Task: estimate the DFT (r2SCAN) result for an O atom (bonded to 2 In, 1 Ga and 1 Zn at 2.01 to 2.19 Å) in amorphous InGaZnO4 (cooled at 3 K/ps) (defect-free, quenched sample 4) (remark: such values missed their lab check; a learned potential made the glass).
Answer: ¹⁷O C_Q 2.14 MHz and electric field gradient asymmetry parameter 0.78

Task: estimate the ωB97X-D3(BJ) result for gaseous SiOCl(OH)⁺ (doublet, cation of: chloro(hydroxo)oxosilicon).
Answer: q_Hirshfeld(Si) 0.83 e, Hirshfeld charge on the terminal O atom bonded to the central Si -0.05 e, q_Hirshfeld(Cl) 0.16 e, hydroxo ligand Hirshfeld charge q(OH) 0.06 e, Hirshfeld spin population ρ_spin(Si) 0.05 and Hirshfeld spin population on the terminal O atom bonded to the central Si 0.90

Q: What does transition-state theory on r²SCAN+rVV10 give for RuO4 adsorbed on clean TiN(100) surface (at a gas pressure of 10 Pa, in a 1.16 nm² simulation cell) (remark: not checked against measurements; the adsorbed molecule has a nearly broken bond)?
A: The log10(equilibrium coverage) of the molecularly adsorbed species at 250 °C, as a fraction of sites and with reactions neglected is 0.0.

Task: estimate the DFT (r2SCAN) result for an added oxygen atom in amorphous W2N (one structural model, bottleneck (highest saddle) of the easiest percolating pathway, distances to W: 1.94, 1.97, 1.99 Å, zero-point energy neglected) (remark: not checked against measurements; a cell of the glass isn't fully settled; for H in metallic glasses such barriers are mostly above the measured ones; a learned potential made the glass).
Answer: per-atom permeation barrier with respect to gaseous triplet O2 -0.49 eV and E_a,diff 2.17 eV